DFT results

We ran r²SCAN+rVV10 with HSE06 band edges on MoTeS on BiOI (remark: this method failed a lab check: barrier for holes) and found that its hole barrier from the lower sheet into the upper is -0.570 eV.

We ran r²SCAN+rVV10 with HSE06 band edges on a bilayer with CdPSe$_3$ on top of SnS (remark: this method failed a lab check: barrier for holes) and found that its hole barrier from the lower sheet into the upper is 1.11 eV.

When a bilayer with MoTeS on top of Mo$_{0.75}$W$_{0.25}$S$_2$ is calculated with r²SCAN+rVV10 with HSE06 band edges (remark: this method failed a lab check: barrier for holes), the hole barrier from the lower sheet into the upper is 0.0481 eV.

When a bilayer with CdCl$_2$ on top of WSe$_2$ is calculated with r²SCAN+rVV10 with HSE06 band edges (remark: this method failed a lab check: barrier for holes), the hole barrier from the lower sheet into the upper is 3.70 eV.

When a bilayer with ZrSSe on top of Mo$_{0.25}$W$_{0.75}$S$_2$ is calculated with r²SCAN+rVV10 with HSE06 band edges (remark: this method failed a lab check: barrier for holes), the hole barrier from the lower sheet into the upper is 0.313 eV.

We ran r²SCAN+rVV10 with HSE06 band edges on CdCl2 on Bi2Te2S (remark: this method failed a lab check: barrier for holes) and found that its hole barrier from the lower sheet into the upper is 3.28 eV.

We ran r²SCAN+rVV10 with HSE06 band edges on a bilayer with InOCl on top of HfNCl (remark: this method failed a lab check: barrier for holes) and found that its hole barrier from the lower sheet into the upper is 1.26 eV.

We ran r²SCAN+rVV10 with HSE06 band edges on GaS on Bi2Te2S (remark: this method failed a lab check: barrier for holes) and found that its hole barrier from the lower sheet into the upper is 1.17 eV.

When a bilayer with LaOBr on top of BiOI is calculated with r²SCAN+rVV10 with HSE06 band edges (remark: this method failed a lab check: barrier for holes), the hole barrier from the lower sheet into the upper is 1.11 eV.

We ran r²SCAN+rVV10 with HSE06 band edges on a bilayer with MoSSe on top of WTeSe (remark: this method failed a lab check: barrier for holes) and found that its hole barrier from the lower sheet into the upper is 0.196 eV.

We ran r²SCAN+rVV10 with HSE06 band edges on a bilayer with ZrNBr on top of HfS$_2$ (remark: this method failed a lab check: barrier for holes) and found that its hole barrier from the lower sheet into the upper is 0.102 eV.

We ran r²SCAN+rVV10 with HSE06 band edges on GaSe on WSTe (remark: this method failed a lab check: barrier for holes) and found that its hole barrier from the lower sheet into the upper is 1.67 eV.